{"formula": "PdAl", "sg": "P2₁3, cubic", "case": "Ge incorporated on the Al sublattice (Ge_Al), 1 in 16", "xc": "DFT-PBEsol", "remark": "doubtful", "ΔE_sub [eV]": 0.7}
{"formula": "Ta₅Mo₃", "sg": "P4/mmm, tetragonal", "case": "(110) surface, 11.4 Å film", "xc": "DFT-PBEsol", "WF [eV]": 4.7}
{"formula": "Fe₅PtPdNi₃", "sg": "Amm2, orthorhombic", "xc": "EAM (force field)", "Voigt–Reuss–Hill shear modulus [GPa]": 44.24, "VRH Young's modulus [GPa]": 120.8, "polycrystalline Poisson's ratio ν (Hill average)": 0.365, "longitudinal acoustic velocity (polycrystalline average) [km/s]": 4.444, "speed of sound (shear waves, polycrystal) [km/s]": 2.049, "Debye temperature from elastic wave velocities [K]": 300.8}
{"formula": "HfNi₄Al₃", "sg": "P4/mmm, tetragonal", "case": "Cd incorporated on the Al sublattice (Cd_Al) (site 3 of 3), 1 in 12", "xc": "r2SCAN+SOC", "remark": "doubtful: it includes the strain energy of another functional's geometry", "ΔE_sub [eV]": 1.5}
{"formula": "VRu₂Zn", "sg": "Fm3̄m, cubic", "case": "(110) surface, 8.4 Å film", "xc": "SOGGA", "remark": "doubtful: it includes the strain energy of another functional's geometry", "surface energy [J m⁻²]": 2.7}
{"formula": "Hf₂TiS₂Se₄", "sg": "C2/m, monoclinic", "case": "2D slab, 1 layer", "xc": "r2SCAN+D3(BJ)", "formation enthalpy [eV per atom]": -1.5}
{"formula": "Ti₂Ta", "sg": "P6/mmm, hexagonal", "case": "(101̄1) surface, 6.8 Å film", "xc": "PET-MAD-S 1.6 (machine-learned potential)", "remark": "doubtful: the cells may differ in a second way, such as a distortion that only some of them made, so their differences needn't come from the stated change", "surface energy [J m⁻²]": 2.4}
{"formula": "Co₂NiCu", "sg": "P3m1, trigonal", "xc": "vdW-DF-C09", "magnetic moment per atom [μ_B/atom]": 0.9}